DFT results

[r2SCAN+rVV10//rev-vdW-DF2] TaBr5 (tantalum(V) bromide) (Pnma, orthorhombic) (remark: not checked against measurements): E_f (from solid Ta and Br₂ gas) = -1.3 eV per atom